{"formula": "Al", "sg": "Fm-3m, cubic", "case": "under a constant hydrostatic tension of 2 GPa, in tension along [111], other stresses relaxed, stress and strain counted from the hydrostatic state", "xc": "DFT (r2SCAN)", "length of the most stretched Al–Al bond at 0% tensile strain [Å]": 2.841, "length of the most stretched Al–Al bond at 1% tensile strain [Å]": 2.858, "length of the most stretched Al–Al bond at 2.5% tensile strain [Å]": 2.883, "length of the most stretched Al–Al bond at 5% tensile strain [Å]": 2.926, "length of the most stretched Al–Al bond at 7.5% tensile strain [Å]": 2.971, "length of the most stretched Al–Al bond at 10% tensile strain [Å]": 3.016}